Computed values

| formula | case | method | result |
|---|---|---|---|
| gaseous NbBr2 | name: niobium dibromide | ωB97X-D3(BJ) | Nb-Br distance (center to ligand) 2.439 Å; Br-Nb-Br angle 166 degrees |
| bimolecular gas-phase abstraction step CH₃ + NbBr₅ → CH₃Br + NbBr₄ | - | ωB97X-D3(BJ) | Nb-Br distance (reacting bond in the first reactant) 2.45 Å; Nb-Br Mayer bond order (reacting bond in the first reactant) 1.16; Hirshfeld charge on the Nb in the first reactant 0.61 e |
| gaseous NbBr | name: niobium monobromide | ωB97X-D3(BJ) | Nb-Br distance 2.441 Å |
| initial complex formed between NbBr₅ and CH₃OH in the gas phase before protolytic cleavage to Nb(CH₃O)Br₄ and HBr | multiplicity = 1 | ωB97X-D3(BJ) | Nb-Br distance (bond that the reaction breaks) 2.49 Å; Nb-Br Mayer bond order (bond that the reaction breaks) 1.08; H-O distance (bond that the reaction breaks) 0.97 Å; H-O Mayer bond order (bond that the reaction breaks) 0.92; Nb-O distance (bond that the reaction forms) 2.31 Å; Nb-O Mayer bond order (bond that the reaction forms) 0.32 |
| the gas-phase ligand exchange NbBr5 + SiH2Cl2 → NbBr4Cl + SiH2BrCl | - | ωB97X-D3(BJ) | Nb-Br distance (reacting bond in the first reactant) 2.45 Å; Nb-Br Mayer bond order (reacting bond in the first reactant) 1.16; Hirshfeld charge on the Nb in the first reactant 0.61 e; Si-Cl distance (reacting bond in the second reactant) 2.04 Å; Si-Cl Mayer bond order (reacting bond in the second reactant) 1.18; Hirshfeld charge on the Si in the second reactant 0.35 e |
| bimolecular gas-phase abstraction step SiH₃ + NbBr₅ → SiH₃Br + NbBr₄ | - | ωB97X-D3(BJ) | Nb-Br distance (reacting bond in the first reactant) 2.45 Å; Nb-Br Mayer bond order (reacting bond in the first reactant) 1.16; Hirshfeld charge on the Nb in the first reactant 0.61 e |
| product-side complex on the gas-phase ligand-exchange pathway from NbBr₅ + AlI₃ to NbBr₄I + AlBrI₂ | multiplicity = 1 | ωB97X-D3(BJ) | Nb-Br distance (bond that the reaction breaks) 2.74 Å; Nb-Br Mayer bond order (bond that the reaction breaks) 0.61; Al-I distance (bond that the reaction breaks) 4.10 Å; Al-I Mayer bond order (bond that the reaction breaks) 0.00; Nb-I distance (bond that the reaction forms) 2.62 Å; Nb-I Mayer bond order (bond that the reaction forms) 1.41 |
| the reactant complex of the gas-phase ligand exchange NbBr5 + AlH(CH3)2 → NbHBr4 + Al(CH3)2Br | singlet | ωB97X-D3(BJ) | Nb-Br distance (bond that the reaction breaks) 2.54 Å; Nb-Br Mayer bond order (bond that the reaction breaks) 0.90; Al-H distance (bond that the reaction breaks) 1.60 Å; Al-H Mayer bond order (bond that the reaction breaks) 0.92; Nb-H distance (bond that the reaction forms) 4.34 Å; Nb-H Mayer bond order (bond that the reaction forms) 0.00 |
| the reactant complex of the gas-phase ligand exchange NbBr5 + AlI3 → NbBr4I + AlBrI2 | singlet | ωB97X-D3(BJ) | Nb-Br distance (bond that the reaction breaks) 2.63 Å; Nb-Br Mayer bond order (bond that the reaction breaks) 0.71; Al-I distance (bond that the reaction breaks) 2.47 Å; Al-I Mayer bond order (bond that the reaction breaks) 1.13; Nb-I distance (bond that the reaction forms) 4.46 Å; Nb-I Mayer bond order (bond that the reaction forms) 0.03 |
| gaseous NbBr2⁺ | triplet, cation of: niobium dibromide | ωB97X-D3(BJ) | Nb-Br distance (center to ligand) 2.331 Å; Br-Nb-Br angle 117 degrees |
| the reactant complex of the gas-phase ligand exchange NbBr5 + Al(C2H5)3 → Nb(C2H5)Br4 + Al(C2H5)2Br | singlet | ωB97X-D3(BJ) | Nb-Br distance (bond that the reaction breaks) 2.56 Å; Nb-Br Mayer bond order (bond that the reaction breaks) 0.89; Al-C distance (bond that the reaction breaks) 2.00 Å; Al-C Mayer bond order (bond that the reaction breaks) 0.87; Nb-C distance (bond that the reaction forms) 2.78 Å; Nb-C Mayer bond order (bond that the reaction forms) 0.30 |